Simulation summary

1. monoclinic lithium iron aluminum oxide (Li2FeAlO4) in Pc, #7, (011) facet: r²SCAN+U (remark: may be polar) γ_surf 1.51 J m⁻²